Formula, Symmetry, System, Theory, Remark, "Lowest principal value of the elastic dipole (positive if it expands the crystal) (charge +1, Fermi level at the valence band top) [eV]", "Middle principal value of the elastic dipole (positive if it expands the crystal) (charge +1, Fermi level at the valence band top) [eV]", "Highest principal value of the elastic dipole (positive if it expands the crystal) (charge +1, Fermi level at the valence band top) [eV]"
monoclinic HfO2, P21/c, "S on O's site next to Y on Hf's site, in its lowest form at each charge", r2SCAN meta-GGA, not checked against measurements, 15.4, 21.5, 28.4
4H-SiC, -, "B–Ge defect pair (B_C–Ge_Si), lowest-energy configuration for each charge state", DD-r2SCAN, the spin is unsure; not checked against measurements, 7.9, 9.3, 14.7